Computed values

- mercury(I) chloride in Pm-3m: r2SCAN+D3(BJ) near-Fermi-level density of states (DOS, window half-width ≈ 0.2 eV) 0.888 states/eV per atom, Fermi velocity averaged over the Fermi surface 3.912 10⁵ m/s, total energy with respect to the I4/mmm structure 467.5 meV atom⁻¹
- intermetallic Cu3In in Pm-3m: PBE+SOC near-Fermi-level density of states (DOS, window half-width ≈ 0.2 eV) 0.294 states/eV per atom, Fermi velocity averaged over the Fermi surface 11.41 10⁵ m/s
- Si5Ge2Sn3 in R3m: r²SCAN (remark: doubtful) near-Fermi-level density of states (DOS, window half-width ≈ 0.2 eV) 0.115 states/eV per atom
- RbGaCuN2 (rubidium gallium copper nitride) in P-4m2, in the RbScCuN2 lattice: GGA-PBE near-Fermi-level density of states (DOS, window half-width ≈ 0.2 eV) 0.542 states/eV per atom
- ZrPtP2Cl2 in P2/m: RPBE near-Fermi-level density of states (DOS, window half-width ≈ 0.2 eV) 0.269 states/eV per atom
- HfW2MoN4 (hafnium tungsten molybdenum nitride) in P-3m1, (10-10)-plane biaxial strain: +3%: GGA-PBE near-Fermi-level density of states (DOS, window half-width ≈ 0.2 eV) 0.380 states/eV per atom, E_strained − E_unstrained 38.34 meV atom⁻¹, half-trace of the in-plane stress tensor (compression negative) 18.72 GPa
- intermetallic Pt2AgZn in Pmmm, (100)-plane biaxial strain: -2%: r²SCAN near-Fermi-level density of states (DOS, window half-width ≈ 0.2 eV) 0.302 states/eV per atom, Fermi velocity averaged over the Fermi surface 8.724 10⁵ m/s, E_strained − E_unstrained 9.342 meV atom⁻¹, half-trace of the in-plane stress tensor (compression negative) -4.999 GPa
- B2 AlIr, in the AlCu lattice: LDA (remark: doubtful) near-Fermi-level density of states (DOS, window half-width ≈ 0.2 eV) 0.217 states/eV per atom
- HfW2N3 (hafnium tungsten nitride) in P-3m1: SCAN near-Fermi-level density of states (DOS, window half-width ≈ 0.2 eV) 0.395 states/eV per atom
- tungsten ditelluride, 2D slab: WC near-Fermi-level density of states (DOS, window half-width ≈ 0.2 eV) 0.163 states/eV per atom
- MoSiC2 in P3m1, (10-10)-plane biaxial strain: +2%: r²SCAN (remark: doubtful: the average over energy may be far from the value at the Fermi level itself, and can even change the other way) near-Fermi-level density of states (DOS, window half-width ≈ 0.2 eV) 0.282 states/eV per atom
- cubic tetranickel nitride, (110)-plane biaxial strain: -0.5%: GGA-PBE near-Fermi-level density of states (DOS, window half-width ≈ 0.2 eV) 1.575 states/eV per atom, spin polarisation near the Fermi level -60.92 %, maximum site-projected spin moment 0.708 μ_B, E_strained − E_unstrained 0.359 meV atom⁻¹, half-trace of the in-plane stress tensor (compression negative) -1.152 GPa
- SnSi3C2Ge2 in Pm, +1.6% biaxial strain in the (010) plane: GFN1-xTB (tight binding) near-Fermi-level density of states (DOS, window half-width ≈ 0.2 eV) 0.057 states/eV per atom, E_strained − E_unstrained 6.286 meV atom⁻¹, half-trace of the in-plane stress tensor (compression negative) 3.563 GPa
- V2Se5 (vanadium selenide) in I4/mmm: RPBE near-Fermi-level density of states (DOS, window half-width ≈ 0.2 eV) 0.737 states/eV per atom
- intermetallic MgRh2Al in Fm-3m: LDA near-Fermi-level density of states (DOS, window half-width ≈ 0.2 eV) 0.280 states/eV per atom, Fermi velocity averaged over the Fermi surface 8.299 10⁵ m/s
- intermetallic ThHg2 in P63/mmc: optB88-vdW near-Fermi-level density of states (DOS, window half-width ≈ 0.2 eV) 0.427 states/eV per atom
- Sb2GaAs3 in I-4m2: GGA-PBE near-Fermi-level density of states (DOS, window half-width ≈ 0.2 eV) 0.332 states/eV per atom
- NaCl-type mercury sulfide: r²SCAN near-Fermi-level density of states (DOS, window half-width ≈ 0.2 eV) 0.403 states/eV per atom, Fermi velocity averaged over the Fermi surface 5.171 10⁵ m/s
- Ti3Nb2N5 (titanium niobium nitride) in R-3m, 3 GPa: r²SCAN near-Fermi-level density of states (DOS, window half-width ≈ 0.2 eV) 0.406 states/eV per atom
- intermetallic RhPtCu6 in P-6m2, (10-10)-plane biaxial strain: +2%: GGA-PBEsol near-Fermi-level density of states (DOS, window half-width ≈ 0.2 eV) 0.576 states/eV per atom
- ordered Si0.5Sn0.5 in P3m1: LDA (VWN) near-Fermi-level density of states (DOS, window half-width ≈ 0.2 eV) 0.180 states/eV per atom
- ordered Ta0.5Nb0.5Fe2In in R-3m, (0001)-plane biaxial strain: +1.2%: TPSS (remark: doubtful) near-Fermi-level density of states (DOS, window half-width ≈ 0.2 eV) 0.127 states/eV per atom
- rock salt lanthanum monoselenide in Fm-3m: MS2 near-Fermi-level density of states (DOS, window half-width ≈ 0.2 eV) 0.580 states/eV per atom, Fermi velocity averaged over the Fermi surface 7.122 10⁵ m/s
- LaFeSi (lanthanum iron silicide) in P4/nmm, 10 GPa: GGA-PBEsol near-Fermi-level density of states (DOS, window half-width ≈ 0.2 eV) 0.817 states/eV per atom